SiCl₃OH adsorbate on the silicon-terminated (112) face of tetragonal-phase WSi₂ by optB88-vdW//rev-vdW-DF2 (remark: the same calculation in rev-vdW-DF2 missed its lab check) => surface binding energy of the adsorbate, Eb (negative if bound) -0.63 eV, E_form using H₂O, SiH₄, HCl and H₂ gases as references -4.02 eV
HCl adsorbed on Rh(111) precovered with 4.0 Cl per nm², 1.01 nm² cell by optB88-vdW//rev-vdW-DF2 (remark: the same calculation in rev-vdW-DF2 missed its lab check on clean surfaces; an adsorbed state may be short-lived) => surface binding energy of the adsorbate, Eb (negative if bound) -0.33 eV, adsorption energy relative to that on the clean surface (positive = destabilized) 0.01 eV
H₂S on the fully Si–H terminated 4H-SiC(0001) surface, coverage 1.02 per nm², intact by rev-vdW-DF2//r²SCAN+rVV10 (remark: not checked against measurements) => adsorption energy, negative when adsorption is favourable -0.12 eV
HF on O-precovered Mo(110) (6.2 O/nm²), 1.12 nm² cell by RPBE//rev-vdW-DF2 (remark: the same calculation in rev-vdW-DF2 missed its lab check on clean surfaces) => surface binding energy of the adsorbate, Eb (negative if bound) -0.04 eV, adsorption energy relative to that on the clean surface (positive = destabilized) 0.01 eV
ZrCl₄ adsorbed on the bare (0001) facet of Ru, coverage 0.99 per nm², intact by vdW-DF2 (remark: the same calculation in r2SCAN+rVV10 missed its lab check) => adsorption energy, negative when adsorption is favourable -1.50 eV
O₃ adsorbed on the bare (111) facet of Cu, coverage 1.14 per nm², intact by r²SCAN+rVV10 (remark: this method missed its lab check; at best metastable, as a reacted form is lower in r2SCAN+rVV10) => adsorption energy, negative when adsorption is favourable -2.93 eV
adsorbed O₂ on Ir(111) by optB88-vdW//rev-vdW-DF2 (remark: the same calculation in rev-vdW-DF2 missed its lab check) => surface binding energy of the adsorbate, Eb (negative if bound) -1.61 eV, E_form using H₂O gas and H₂ gas as references 3.16 eV
HBr adsorbed on the clean NiSi(010) surface, indexed in the Pnma setting with b shortest, coverage 0.89 per nm², intact by rev-vdW-DF2 (remark: not checked against measurements; the thin slab distorts; the surface is metastable, as it has a lower form; at best metastable, as a reacted form is lower in r2SCAN+rVV10) => adsorption energy, negative when adsorption is favourable -0.27 eV
OH on the bare In₂O₃(111) surface, bixbyite structure, coverage 0.56 per nm², intact by ωB97M-V//r²SCAN+rVV10 (remark: not checked against measurements) => adsorption energy, negative when adsorption is favourable -1.69 eV
CoCp2 adsorbed on Ge(100)-(2×1), with one H on each dimer atom, coverage 0.78 per nm², intact by RPBE-D3//r²SCAN+rVV10 (remark: not checked against measurements; the gap nearly closes, so it's sensitive to the cell and method) => adsorption energy, negative when adsorption is favourable -0.53 eV
adsorbed NH on the distorted bare c-TaN(100) surface, coverage 0.65 per nm², intact by r²SCAN+rVV10 (remark: this method missed its lab check; the thin slab distorts; the surface is metastable, as it has a lower form) => adsorption energy, negative when adsorption is favourable -5.20 eV
HCl adsorbed on α-cristobalite SiO2(101) with 4.9 Cl per nm², coverage 0.61 per nm², intact by CCSD(T)-corrected RPA+rSE//r²SCAN+rVV10 (remark: not checked against measurements) => adsorption energy, negative when adsorption is favourable -0.17 eV
GaF₃ adsorbed on the hydroxylated (0001) surface of α-Al₂O₃, with 15.3 bridging OH groups per nm², coverage 0.73 per nm², intact by RPBE-D3//r²SCAN+rVV10 (remark: not checked against measurements) => adsorption energy, negative when adsorption is favourable -2.22 eV
cyclic CH(SiI₃)CHCHCHCH adsorbed on the Si-terminated TiSi(210) surface (lattice parameters b < c < a) by rev-vdW-DF2 (remark: this method missed its lab check) => surface binding energy of the adsorbate, Eb (negative if bound) -2.19 eV, E_form using HI, SiH₄, CH₄ and H₂ gases as references 1.62 eV
C₂H₂ adsorbed on Si(100)-(2×1) with one OH and one H per dimer, all OH on the same side of the row, coverage 0.85 per nm², intact by r²SCAN+rVV10 (remark: not checked against measurements; at best metastable, as a reacted form is lower in r2SCAN+rVV10) => adsorption energy, negative when adsorption is favourable -0.35 eV
MoCl₅ on fluorinated monoclinic ZrO₂(-111) with 18.0 F/nm², coverage 0.75 per nm², intact by RPBE-D3//r²SCAN+rVV10 (remark: not checked against measurements; the surface is metastable, as it has a lower form; a bond of the surface opens) => adsorption energy, negative when adsorption is favourable -0.32 eV